Calculated properties

YSiTe3 [P-31m]; RS-DDH; calculated band gap: 1.47 eV
CuAgCdSiSe2Te2 [C2], at the lattice parameters of CuAgZnSiSe2Te2; GGA-PBEsol; calculated band gap: 0.26 eV
NiPdHg2 [P4/mmm]; GGA-PBEsol; calculated band gap: 0.00 eV
Co3Sn2AgIn2 [R3m]; r2SCAN meta-GGA; calculated band gap: 0.00 eV
PbMgS2 [Pmmn], at the lattice parameters of BaMgS2; TASK; calculated band gap: 2.42 eV
SrSnZr2O6 [R3], external pressure of 4 GPa; HSE06 hybrid DFT; calculated band gap: 3.70 eV
Cs2LiMnH6 [P-3m1]; GGA-PBEsol; calculated band gap: 0.17 eV
Hf2SnSSe5 [P3m1], under biaxial strain of -2% in the (0001) plane; r²SCAN0; calculated band gap: 1.75 eV
CdGePSb [C2]; HSE06 hybrid DFT; calculated band gap: 0.56 eV
W4CuAgGa2 [Pm], +1.5% biaxial strain in the (001) plane; HSEsol; calculated band gap: 0.00 eV
Mo5Ag3 [Cmm2]; HSE06 hybrid DFT; calculated band gap: 0.00 eV
InAl5P2As4 [Cm]; r²SCAN-L; calculated band gap: 1.52 eV